crystal, space group, method, remark, result
Al2Hf2Ir2MnNi, #115, HSE, -, lowest optical phonon at the zone centre (negative if imaginary) 102.0 cm⁻¹
Ga2Mn5Sn, #119, HSE, not the ground state, volume 17.7 Å³ per atom